We ran MACE-MPA-0 (machine-learned potential) on NbV8Mo (C2/m, #12) and found that its bulk modulus is 185 GPa.

When MnAg3 (I4/mmm, #139) is calculated with MACE-MPA-0 (machine-learned potential) (remark: not the ground state), the bulk modulus is 88 GPa.